Computed values

optB88-vdW run on Co₄PtNi₂Al (R3̄m, rhombohedral) (remark: doubtful: it includes the strain energy of another functional's geometry) finished: formation enthalpy = -0.03 eV atom⁻¹
PBE run on cubic cesium lead trichloride (Pm3̄m, cubic) finished: formation enthalpy = -1.57 eV atom⁻¹
PBE+D3(BJ) run on V₂S₃Se (P6̄m2, hexagonal), 20% unlike-species pairs, P6̄m2 ordering finished: formation enthalpy = -0.91 eV atom⁻¹
LDA run on tantalum ditelluride (TaTe₂) (R3̄m, rhombohedral) finished: formation enthalpy = -0.34 eV atom⁻¹
PET-OMat-S (machine-learned potential) run on PdAgCoIn (P3m1) finished: formation enthalpy = 0.16 eV atom⁻¹
LDA run on Cr₂WTa₃C₆ (P3, trigonal) (remark: doubtful: it includes the strain energy of another functional's geometry) finished: formation enthalpy = 0.06 eV atom⁻¹
r²SCAN run on InGaS₂, nanosheet (remark: doubtful: it includes the strain energy of another functional's geometry) finished: formation enthalpy = -0.72 eV atom⁻¹
PBE+D3(BJ) run on InGaAlP3 (P3m1) (remark: doubtful: it includes the strain energy of another functional's geometry) finished: formation enthalpy = -0.38 eV atom⁻¹
PBE run on CuInSn (Amm2, orthorhombic) (remark: doubtful: it includes the strain energy of another functional's geometry) finished: formation enthalpy = 0.10 eV atom⁻¹
revTPSS run on TaCrN2 (P4/mmm) finished: formation enthalpy = -0.76 eV atom⁻¹
r²SCAN run on Ga₆SbBi₅ (Pmm2, orthorhombic) finished: formation enthalpy = -0.05 eV atom⁻¹
LDA run on Ag₄CuAl₅ (P6̄m2, hexagonal) finished: formation enthalpy = -0.10 eV atom⁻¹
PBE run on Cu₄SbAs (P4mm, tetragonal) (remark: doubtful: it includes the strain energy of another functional's geometry) finished: formation enthalpy = 0.05 eV atom⁻¹
PET-OMat-S (machine-learned potential) run on IrPt7Ge2Si6 (Pm) finished: formation enthalpy = -0.62 eV atom⁻¹
SevenNet-l3i5 (machine-learned potential) run on LiAlHf₂O₆ (Pmm2, orthorhombic) finished: formation enthalpy = -2.90 eV atom⁻¹
PW91 run on Pb₂BiNbO₆ (Pmm2, orthorhombic) (remark: doubtful: it includes the strain energy of another functional's geometry) finished: formation enthalpy = -1.64 eV atom⁻¹
PBE+U run on Mg₂CoNb₂O₈ (C2/c, monoclinic) finished: formation enthalpy = -2.81 eV atom⁻¹
PET-OMAD-S (machine-learned potential) run on In₄GaAsSb₄ (R3̄m, rhombohedral) finished: formation enthalpy = 0.00 eV atom⁻¹
PBE run on TiTaRu₂ (P4/mmm, tetragonal) finished: formation enthalpy = -0.53 eV atom⁻¹
LDA run on Pb6OS5 (C2/m) finished: formation enthalpy = -0.80 eV atom⁻¹
rev-vdW-DF2 run on B2NP (P-3m1) finished: formation enthalpy = 1.09 eV atom⁻¹
r2SCAN+D3(BJ) run on Cu₂ZnPbS₄ (I4̄2m, tetragonal) (remark: doubtful: it includes the strain energy of another functional's geometry) finished: formation enthalpy = -0.52 eV atom⁻¹
PBEsol run on Y₂Sc₂InN₅ (P1, triclinic), 53% unlike-species pairs, P1 ordering finished: formation enthalpy = -1.51 eV atom⁻¹
PET-OMat-S (machine-learned potential) run on Au₃In₂Ag (C2/m, monoclinic) finished: formation enthalpy = -0.10 eV atom⁻¹
r²SCAN run on niobium iron antimonide half-Heusler finished: formation enthalpy = -0.27 eV atom⁻¹
vdW-DF-C09 run on VSiCSn (R3m) (remark: doubtful: it includes the strain energy of another functional's geometry) finished: formation enthalpy = 0.50 eV atom⁻¹
PBE run on tantala (Ta₂O₅) (Pmm2, orthorhombic) finished: formation enthalpy = -2.81 eV atom⁻¹; vs experiment: Ta2O5 (phase not stated): formation enthalpy -3.09 eV/atom (298 K)
LDA run on SrFePbBi (I4/mmm) (remark: not the ground state) finished: formation enthalpy = -0.08 eV atom⁻¹
PBEsol run on PbGe3 (P-6m2) finished: formation enthalpy = 0.19 eV atom⁻¹
LDA run on TiMo₂Ni₉ (R3m, rhombohedral) (remark: doubtful: it includes the strain energy of another functional's geometry) finished: formation enthalpy = -0.21 eV atom⁻¹
PBEsol run on SnHfO4 (Cmmm) finished: formation enthalpy = -2.70 eV atom⁻¹
MACE-MPA-0 (machine-learned potential) run on AuMn (Pm3̄m, cubic) (remark: not the ground state) finished: formation enthalpy = -0.04 eV atom⁻¹